Computed values

formula  symmetry  theory  result
OF<sub>2</sub>  Pnma  DFT-HSE06  calculated lowest direct bandgap 5.64 eV; calculated band gap with SOC 5.54 eV
Y4PdGe3  Pmm2  DFT-r2SCAN  average atomic basin volume of yttrium from Bader analysis 16.8 Å³; average atomic basin volume of palladium from Bader analysis 29.8 Å³; average atomic basin volume of germanium from Bader analysis 28.9 Å³
GaRh<sub>3</sub>O<sub>6</sub>  P2/m  DFT-r2SCAN  electric field gradient (EFG) V<sub>zz</sub> at gallium nuclei 9.62 ×10²¹ V/m²; Ga quadrupolar asymmetry parameter η<sub>Q</sub> 0.07; absolute value of eQV_zz/h at the gallium nucleus 39.8 MHz; highest-frequency Ga NQR line 19.9 MHz
La<sub>4</sub>Ni<sub>3</sub>C<sub>5</sub>  C2/m  DFT-r2SCAN  ρ × λ (worst axis) 60.6 ×10⁻¹⁶ Ω m²
La2CuAu3Si4  P-4m2  DFT-r2SCAN  La 5d PDOS at E<sub>F</sub> (states/eV/La atom) 0.49; La 4f PDOS at E<sub>F</sub> (states/eV/La atom) 0.092; Cu 3d PDOS at E<sub>F</sub> (states/eV/Cu atom) 0.13; Au 5d PDOS at E<sub>F</sub> (states/eV/Au atom) 0.12; Si 3p PDOS at E<sub>F</sub> (states/eV/Si atom) 0.32
Sc<sub>2</sub>RhPdGa<sub>4</sub>  Amm2  DFT-r2SCAN  ρ × λ (worst axis) 17.3 ×10⁻¹⁶ Ω m²
MgCoSi3  Cmmm  DFT-r2SCAN  mean atoms-in-molecules (AIM) charge on Mg 1.64 e; mean atoms-in-molecules (AIM) charge on Co -1.27 e; mean atoms-in-molecules (AIM) charge on Si -0.12 e
La<sub>6</sub>ScGe<sub>2</sub>S<sub>14</sub>  P3  DFT-r2SCAN  formation energy per atom -1.99 eV/atom
Zr<sub>3</sub>C<sub>2</sub>P  P6<sub>3</sub>/mmc  DFT-r2SCAN  average atomic basin volume of zirconium from Bader analysis 12.2 Å³; average atomic basin volume of carbon from Bader analysis 15.3 Å³; average atomic basin volume of phosphorus from Bader analysis 22.0 Å³
K<sub>2</sub>YAcTe<sub>4</sub>  P2/m  r2SCAN+rVV10 shifted to the HSE06 gap  long-wavelength index of refraction 2.41; ε<sub>∞</sub> 5.82; real part of the complex refractive index at 589 nm 2.67; long-wavelength refractive-index anisotropy 0.145; birefringence (λ = 589 nm) 0.247; energy at which direct absorption first reaches 1 per micrometre 2.73 eV
Na<sub>2</sub>Ag<sub>3</sub>Cd  R-3m  DFT-r2SCAN  Ag 4d PDOS at E<sub>F</sub> (states/eV/Ag atom) 0.033; Cd 4d PDOS at E<sub>F</sub> (states/eV/Cd atom) 0.005
Sc<sub>6</sub>UO<sub>12</sub>  R-3  DFT-r2SCAN  m<sub>h</sub>* (ab plane) 4.2 mₑ; c-axis hole mass m<sub>h</sub>,c 2.1 mₑ
Ca<sub>2</sub>Au<sub>3</sub>ZnGe<sub>4</sub>  P-4m2  DFT-r2SCAN  absorptive part of the interband relative permittivity at 0.5 eV 58; absorptive part of the interband relative permittivity at 0.75 eV 41; absorptive part of the interband relative permittivity at 1 eV 24; absorptive part of the interband relative permittivity at 1.25 eV 23; absorptive part of the interband relative permittivity at 1.5 eV 11; absorptive part of the interband relative permittivity at 2 eV 13
Hf4ZnGa3  Pmm2  DFT-r2SCAN  absorption cross section per unit volume of a small sphere in water from 400 to 700 nm 19 μm²/μm³; absorption cross section per unit volume of a small sphere in water from 700 to 1350 nm 6.9 μm²/μm³
Hf<sub>4</sub>InGaP<sub>2</sub>  P-6m2  DFT-r2SCAN  absorptive part of the interband relative permittivity at 3 eV 15; absorptive part of the interband relative permittivity at 5 eV 9.6
L12 Mn<sub>3</sub>Ge  -  DFT-r2SCAN  electric field gradient (EFG) V<sub>zz</sub> at manganese nuclei -5.78 ×10²¹ V/m²; Mn quadrupolar asymmetry parameter η<sub>Q</sub> 0.10; absolute value of eQV_zz/h at the manganese nucleus 46.1 MHz; highest-frequency Mn NQR line 13.8 MHz; electric field gradient (EFG) V<sub>zz</sub> at germanium nuclei 0.66 ×10²¹ V/m²; Ge quadrupolar asymmetry parameter η<sub>Q</sub> 0.00